## orthorhombic BeCdSe2 (space group Pna21, no. 33), bismuth on the selenium site (site 1 of 2), 1 out of 16
r2SCAN+D3(BJ)-ATM results
total magnetic moment per cell: 1 Bohr magnetons
largest on-site spin moment: 0.198 Bohr magnetons

## rhombohedral K2MgC2O6 (space group R-3m, no. 166), sodium on the magnesium site, 1 out of 4
GGA-PBEsol results
remark: doubtful: the moment doesn't fit the electron count, so bands are partly filled on this k-mesh
total magnetic moment per cell: 0.697 Bohr magnetons
largest on-site spin moment: 0.024 Bohr magnetons

## cubic ordered W0.25Mo0.75 (space group Fm-3m, no. 225), iron on the molybdenum site (next to 8 Mo), 1 out of 24
SCAN+rVV10 results
remark: doubtful: the moment doesn't fit the electron count, so bands are partly filled on this k-mesh
total magnetic moment per cell: 3.047 Bohr magnetons
largest on-site spin moment: 2.985 Bohr magnetons

## GaAl6N7 (space group Imm2), Si substituting for Al (site 3 of 3), 8.33% Si
HSE results
remark: doubtful
total magnetic moment per cell: 0.032 Bohr magnetons
largest on-site spin moment: 0.001 Bohr magnetons